- scheelite-type barium tungstate(001) surface (No. 88), 6.3 Å thick film: HSE06@PBE calculated band gap 6.45 eV
- orthorhombic KLiBr2 (No. 63): HSE06 hybrid DFT calculated band gap 5.56 eV
- rhombohedral Hf2S3(11-20) surface (No. 148), 9.1 Å thick film: DFT (PBEsol) work function 4.66 eV
- monoclinic In4Al3P3As4 (No. 8), Hg incorporated on the Al sublattice (site 2 of 3), 1 out of 9: DFT-LDA calculated widest gap near the Fermi level 0.432 eV, calculated gap between filled and empty levels 0.000 eV